| compound | space group | case | functional | calculated energy gap between occupied and unoccupied states [eV] |
|---|---|---|---|---|
| CsPdO6I | P312 | neutral v(O) center, 27 atoms per supercell | PBEsol | 0.629 |